Computed values

SiO2(101) surface (α-cristobalite) bearing 4.9 OH/nm² as single silanols, reaction O-ZrCl3* + H2O + H2O → O-ZrCl2(OH)* + HCl + H2O (co-reactant's ligand exchange; following O-H* + ZrCl4 → O-ZrCl3* + HCl; the grafted Zr is bonded to one O and one OH of the surface), 1.63 nm² cell by RPBE//r2SCAN+rVV10 (remark: not checked against measurements) => co-adsorption energy of both molecules before reaction (negative if bound) -0.85 eV, reaction energy (from the separated reactants to the separated products) 0.25 eV, reaction energy (from the separated reactants to the adsorbed products, before desorption) -0.17 eV, desorption energy of both gaseous products 0.41 eV
Si(111), with one H on each top Si atom, etch step (*Si)3SiF + HF(g) + HF(g) → (*Si)2SiF2 + *SiH + HF(g) (HF breaking the Si-Si back bond, with a second HF as the proton's relay), 1.15 nm² cell by rev-vdW-DF2//r2SCAN+rVV10 (remark: not checked against measurements) => co-adsorption energy of both molecules before reaction (negative if bound) -0.65 eV, reaction energy (from the separated reactants to the separated products) -0.49 eV, reaction energy (from the separated reactants to the adsorbed products, before desorption) -0.73 eV, desorption energy of the gaseous product 0.24 eV
OH/NH-terminated β-Si3N4(0001) (6.0 OH/nm², 6.0 NH/nm²), etch step (*N)2(*NH)SiF + HF(g) + H2O(g) → (*N)2SiF2···*NH2 + H2O(g) (HF adding across the Si-N back bond (to *NH), with H2O as the proton's relay), 1.50 nm² cell by rev-vdW-DF2//r2SCAN+rVV10 (remark: not checked against measurements; the surface is metastable, as it has a lower form) => co-adsorption energy of both molecules before reaction (negative if bound) -1.12 eV, reaction energy (from the separated reactants to the separated products) 0.29 eV, reaction energy (from the separated reactants to the adsorbed products, before desorption) -0.14 eV, desorption energy of the gaseous product 0.43 eV